Computed values

When the gas-phase dissociative ionization e⁻ + AlH2(OSiMe3) → AlH(OSiMe3)⁺ (rearranged) + H + 2 e⁻ is calculated with r2SCAN-D4//ωB97X-D3(BJ) (remark: not checked against measurements), the thermochemical threshold energy at 0 K is 9.89 eV.
We ran PBE0-D3(BJ)//ωB97X-D3(BJ) on the gas-phase dissociative electron attachment e⁻ + GeH3(NiPr2) → GeH2(NiPr2)⁻ + H (remark: not checked against measurements) and found that its thermochemical threshold energy at 0 K is 1.77 eV.
We ran ωB97M-V//ωB97X-D3(BJ) on the gas-phase dissociative electron attachment e⁻ + WO2Me2 → WO2Me + CH3⁻ (remark: not checked against measurements) and found that its thermochemical threshold energy at 0 K is 3.50 eV.
When the gas-phase dissociative electron attachment e⁻ + Sn(NEtMe)3 → Sn(NEtMe)2⁻ + NEtMe is calculated with ωB97M-V//ωB97X-D3(BJ) (remark: not checked against measurements), the thermochemical threshold energy at 0 K is 0.29 eV.
When the gas-phase dissociative ionization e⁻ + AuCl(CNMe) → AuCl + CNMe⁺ + 2 e⁻ (CNMe: methyl isocyanide) is calculated with B2GP-PLYP-D3(BJ)//ωB97X-D3(BJ) (remark: not checked against measurements), the thermochemical threshold energy at 0 K is 14.24 eV.
When the gas-phase dissociative ionization e⁻ + Ir(N2) → Ir + N2⁺ + 2 e⁻ is calculated with B2GP-PLYP-D3(BJ)//ωB97X-D3(BJ) (remark: not checked against measurements), the thermochemical threshold energy at 0 K is 16.66 eV.
When ScI(OH)⁻ formation by electron attachment to gas-phase ScI₂(OH) with loss of a neutral iodine atom is calculated with B2GP-PLYP-D3(BJ)//ωB97X-D3(BJ) (remark: not checked against measurements), the thermochemical threshold energy at 0 K is 2.75 eV.
We ran r2SCAN-D4//ωB97X-D3(BJ) on the gas-phase dissociative electron attachment e⁻ + nPrNH2 → CH3CH2CHNH2 + H⁻ (parent molecule: propylamine) (remark: not checked against measurements) and found that its thermochemical threshold energy at 0 K is 2.96 eV.
We ran PBE0-D3(BJ)//ωB97X-D3(BJ) on the gas-phase dissociative ionization e⁻ + AlMe(OtBu) → Al(OtBu) + CH3⁺ + 2 e⁻ (remark: not checked against measurements) and found that its thermochemical threshold energy at 0 K is 11.45 eV.
We ran PBE0-D3(BJ)//ωB97X-D3(BJ) on the neutral O loss channel in DEA to gaseous SeO₂(OH)₂ leaving SeO(OH)₂⁻ as a loosely bound complex (remark: not checked against measurements) and found that its thermochemical threshold energy at 0 K is 0.61 eV.
We ran B2GP-PLYP-D3(BJ)//ωB97X-D3(BJ) on the gas-phase reaction e + V(SH)₄ → SH⁺ + V(SH)₃ + 2e (remark: not checked against measurements) and found that its thermochemical threshold energy at 0 K is 13.36 eV.
When the gas-phase ion-pair formation e⁻ + Ga(tBu) → Ga⁺ + tBu⁻ + e⁻ is calculated with r2SCAN-D4//ωB97X-D3(BJ) (remark: not checked against measurements), the thermochemical threshold energy at 0 K is 8.31 eV.
We ran PBE0-D3(BJ)//ωB97X-D3(BJ) on the gas-phase dissociative electron attachment e⁻ + Ru(Me-amd) → Ru⁻ + Me-amd (Me-amd: N,N'-dimethylacetamidinato) (remark: not checked against measurements; a ground state's spin is unsure; an atom's spin-orbit lowering may be too small) and found that its thermochemical threshold energy at 0 K is 1.89 eV.
We ran PBE0-D3(BJ)//ωB97X-D3(BJ) on electron-impact ion-pair formation from gas-phase SI₂ giving SI⁺ and I⁻ (remark: not checked against measurements) and found that its thermochemical threshold energy at 0 K is 7.61 eV.
When the gas-phase dissociative electron attachment e⁻ + Al(NCO) → Al⁻ + NCO is calculated with PBE0-D3(BJ)//ωB97X-D3(BJ) (remark: not checked against measurements), the thermochemical threshold energy at 0 K is 4.68 eV.
When the gas-phase ion-pair formation e⁻ + InH3(NHMe2) → InH3⁻ + HNMe2⁺ + e⁻ is calculated with r2SCAN-D4//ωB97X-D3(BJ) (remark: not checked against measurements), the thermochemical threshold energy at 0 K is 8.20 eV.
We ran CCSD(T)//ωB97X-D3(BJ) on the electron-attachment-induced cleavage of vapor-phase SnCl₃(OH) into neutral SnCl₂(OH) and the atomic chlorine anion (remark: not checked against measurements) and found that its thermochemical threshold energy at 0 K is 0.12 eV.
When the gas-phase dissociative ionization e⁻ + WPhF5 → WF5 + Ph⁺ + 2 e⁻ is calculated with PBE0-D3(BJ)//ωB97X-D3(BJ) (remark: not checked against measurements), the thermochemical threshold energy at 0 K is 10.71 eV.
When the gas-phase dissociative electron attachment e⁻ + SiF4(PMe3) → SiF3(PMe3) + F⁻ is calculated with PBE0-D3(BJ)//ωB97X-D3(BJ) (remark: not checked against measurements), the thermochemical threshold energy at 0 K is 3.07 eV.
We ran r2SCAN-D4//ωB97X-D3(BJ) on the gas-phase dissociative electron attachment e⁻ + SnH2(iPr) → SnH(iPr)⁻ + H (remark: not checked against measurements) and found that its thermochemical threshold energy at 0 K is 0.93 eV.
When the process e⁻ + Ir(CO) → Ir⁻ + CO (DEA, gas phase) is calculated with CCSD(T)//ωB97X-D3(BJ) (remark: not checked against measurements), the thermochemical threshold energy at 0 K is 1.05 eV.
When dissociative electron ionisation of an isolated GaO molecule (products: Ga, O⁺, 2 e⁻) is calculated with B2GP-PLYP-D3(BJ)//ωB97X-D3(BJ) (remark: not checked against measurements), the thermochemical threshold energy at 0 K is 17.64 eV.
We ran ωB97M-V//ωB97X-D3(BJ) on HfF₂⁻ formation by electron attachment to gas-phase HfF₂Cl with loss of a neutral chlorine atom (remark: not checked against measurements) and found that its thermochemical threshold energy at 0 K is 4.20 eV.
We ran B2GP-PLYP-D3(BJ)//ωB97X-D3(BJ) on the gas-phase dissociative ionization e⁻ + In(SiCl3)Cl2 → In(SiCl3)Cl⁺ + Cl + 2 e⁻ (remark: not checked against measurements) and found that its thermochemical threshold energy at 0 K is 10.78 eV.
When the gas-phase dissociative electron attachment e⁻ + GaMe(OAc) → GaMe + OAc⁻ is calculated with ωB97M-V//ωB97X-D3(BJ) (remark: not checked against measurements), the thermochemical threshold energy at 0 K is -0.13 eV.
When the gas-phase dissociative ionization e⁻ + Mo(O)Et → MoEt⁺ (rearranged) + O + 2 e⁻ is calculated with r2SCAN-D4//ωB97X-D3(BJ) (remark: not checked against measurements), the thermochemical threshold energy at 0 K is 12.93 eV.
When the gas-phase dissociative electron attachment e⁻ + Ge(NHMe)(NEtMe) → Ge(NHMe) + NEtMe⁻ is calculated with PBE0-D3(BJ)//ωB97X-D3(BJ) (remark: not checked against measurements), the thermochemical threshold energy at 0 K is 2.41 eV.
We ran ωB97M-V//ωB97X-D3(BJ) on the gas-phase dissociative electron attachment e⁻ + n-C4H10 → nPr⁻ + CH3 (parent molecule: butane) (remark: not checked against measurements) and found that its thermochemical threshold energy at 0 K is 3.84 eV.
We ran ωB97M-V//ωB97X-D3(BJ) on the electron-attachment-induced cleavage of vapor-phase CHF₂CF₂CHF₂ into neutral CHF₂CF₂CF₂ and the atomic hydrogen anion (parent molecule: 1,1,2,2,3,3-hexafluoropropane) (remark: not checked against measurements) and found that its thermochemical threshold energy at 0 K is 3.59 eV.
When electron-impact ion-pair formation from gas-phase NbF₄(NCO) giving NbF₃(NCO)⁺ and F⁻ is calculated with r2SCAN-D4//ωB97X-D3(BJ) (remark: not checked against measurements), the thermochemical threshold energy at 0 K is 9.65 eV.
We ran B2GP-PLYP-D3(BJ)//ωB97X-D3(BJ) on the gas-phase dissociative electron attachment e⁻ + TaCl5(AsH3) → TaCl4(AsH3) + Cl⁻ (remark: not checked against measurements) and found that its thermochemical threshold energy at 0 K is 0.27 eV.
We ran B2GP-PLYP-D3(BJ)//ωB97X-D3(BJ) on the gas-phase ion-pair formation e⁻ + FNO → NF⁺ + O⁻ + e⁻ (remark: not checked against measurements) and found that its thermochemical threshold energy at 0 K is 16.54 eV.